AgYLa₂ [#139] | PET-OMat-S (machine-learned potential) | C44 27.30 GPa | Poisson's ratio (Voigt–Reuss–Hill average) 0.255 | polycrystalline longitudinal sound velocity 3.099 km/s | transverse sound velocity vt of the polycrystalline aggregate 1.778 km/s | elastic-constant Debye temperature TD 187.2 K
PbAl₂MnO₆ [#146] | MACE-MPA-0 (machine-learned potential) (remark: not the ground state) | C44 42.69 GPa | Poisson's ratio (Voigt–Reuss–Hill average) 0.345 | polycrystalline longitudinal sound velocity 6.031 km/s | transverse sound velocity vt of the polycrystalline aggregate 2.932 km/s | elastic-constant Debye temperature TD 444.9 K